DFT results

1. (111)-oriented SnGd₃N surface (Pm3̄m): r2SCAN surface formation energy 1.17 J/m^2